{"formula": "distorted cubic TaN(100), bare", "case": "HfCl4 adsorbed on a full inhibitor layer of 3-hexyne (bound by hexyne → C6H9* + ½ H2; 3.2 per nm²), less one molecule per cell,, 1.54 nm² cell", "xc": "r²SCAN+rVV10", "remark": "it binds more strongly between the inhibitors; its electronic state is in doubt; the ideal slab's distortion is peculiar to this cell", "shortest distance from the molecule's Hf to an inhibitor's C [Å]": 2.16, "shortest distance from the molecule's Cl to the surface's Ta [Å]": 2.56, "height of the precursor's Hf above the undisturbed layer's top heavy atom [Å]": -0.2, "net Bader charge of the adsorbed molecule [e]": -0.33}
{"formula": "amine-functionalized monoclinic HfO2(001) bearing 3.8 bridging NH2 and 3.8 bridging OH groups per square nanometer", "case": "HfCl4 adsorbed on a full inhibitor layer of aniline (bound by aniline + NH2* → C6H6N* + NH3; 3.8 per nm²), 1.06 nm² cell", "xc": "r²SCAN+rVV10", "remark": "the slab has a lower form", "shortest distance from the molecule's Hf to an inhibitor's C [Å]": 2.61, "shortest distance from the molecule's Cl to the surface's Hf [Å]": 2.79, "height of the precursor's Hf above the undisturbed layer's top heavy atom [Å]": -0.9, "net Bader charge of the adsorbed molecule [e]": -0.21}